First-principles data

1. V6Mg4Ca5O24(1 0 0) surface (C2, monoclinic): DFT (r2SCAN) surface energy σ 1.80 J/m²